Calculated properties

tetragonal In5ZnRh2 [#84], (001) slab, 10.7 Å film | PBEsol | work function Φ: 4.29 eV
BaMgPdZn [R3m] | PBEsol | density of states N(E) averaged over approximately EF ± 0.4 eV: 0.552 states/eV per atom
hexagonal Ta2Ba4O9 [#176], cesium substituting for barium (Cs_Ba) (site 2 of 3), 1 in 8 | r2SCAN+D3(BJ) | total magnetization of the cell: 1 μB | maximum atom-resolved spin moment: 0.117 μB
hexagonal Al5Co2 [#194], tin substituting for aluminum (Sn_Al) (next to 10 Al and 3 Co), 1 in 20 | OFR2 (remark: doubtful: it includes the strain energy of another functional's geometry) | substitution energy E_sub: 1.19 eV
monoclinic Al2ZnBa2 [#12], mercury substituting for zinc (Hg_Zn), 1 in 7 | HSE06 | density of states N(E) averaged over approximately EF ± 0.4 eV: 0.629 states/eV per atom
tetragonal Al5Ni4Ta [#123], (101) slab, 11.2 Å film | PBEsol | work function Φ: 4.42 eV
tetragonal In2CdO4 [#141], silver substituting for indium (Ag_In), 1 in 8 | r2SCAN-L | theoretical E_LUMO − E_HOMO: 0.171 eV
orthorhombic BiIn4Ag2SbTe4 [#21] | LDA | volume per atom: 33.4 Å³ per atom
tetragonal In5CoLa [#123], neutral lanthanum antisite on the indium site (La_In) (12-fold site), 28-atom cell | HSE06 | density of states N(E) averaged over approximately EF ± 0.4 eV: 0.417 states/eV per atom
rhombohedral ZrHfAsP [#160] | PBEsol (remark: without LO-TO splitting) | highest-frequency Γ mode without LO–TO splitting: 389 cm^-1
rhombohedral InS [#166], 2D form, 3 layers | rVV10 | cleavage energy: 0.33 J m-2
tetragonal Ga2Zn6Y [#123], lanthanum substituting for yttrium (La_Y), 1 in 4 | PBEsol (remark: doubtful) | substitution energy E_sub: -0.23 eV
orthorhombic PdCs2H2 [#58], gold substituting for palladium (Au_Pd), 1 in 6 | PBEsol | cell length a: 6.885 Å | b: 8.469 Å | lattice parameter c: 5.404 Å | average distance from the dopant site to its 2 nearest neighbors: 1.644 Å | atomic volume change ΔΩ/Ω0: 2.135 %
monoclinic Al2Cs2P2S [#12], (010) slab, 4.0 Å film | HSE06 | γ_surf: 0.38 J m-2
hexagonal GaZnBa [#194], calcium substituting for barium (Ca_Ba), 1 in 8 | r2SCAN | density of states N(E) averaged over approximately EF ± 0.4 eV: 0.766 states/eV per atom
tetragonal SnCaS2 [#129], (100) slab, 8.1 Å film | r2SCAN | ionisation energy: 4.82 eV
Zr2Ge [P31m], neutral Zr vacancy (11-fold site), 27-atom cell, Ge-rich | MS0 (remark: doubtful: it includes the strain energy of another functional's geometry) | formation energy E_f: 2.42 eV
cubic Fe3Si [#225], beryllium substituting for silicon (Be_Si), 1 in 8 | HSE06 (remark: doubtful) | total magnetization of the cell: 65.9 μB
tetragonal NbRbCs2OF5 [#107], (100) slab, 9.9 Å film | r2SCAN | γ_surf: 0.30 J m-2
monoclinic GaIn5Se3S3 [#8] | rev-vdW-DF2 | theoretical min. direct gap: 0.586 eV
GeP, neutral Ge-on-P antisite in a sheet, 48-atom cell | r2SCAN | geometric thickness (center to center of the outermost atoms): 4.750 Å | average outward displacement of the defect's nearest neighbors: 0.006 Å | largest displacement of a host atom: 0.100 Å
cubic CdBa [#221], (110) slab, 8.8 Å film | PET-MAD-S 1.6 (machine-learned potential) | γ_surf: 0.44 J m-2
monoclinic ordered SnS0.5Se1.5 [#10], 2D form, 1 layer | LDA (remark: doubtful: it includes the strain energy of another functional's geometry) | ΔEf: -0.32 eV per atom
tetragonal Cd4SSe2Te [#121], (100) slab, 12.2 Å film | HISS (remark: doubtful: the cell's symmetry or starting geometry may have kept it from a lower structure) | conduction band minimum below the vacuum level: 3.91 eV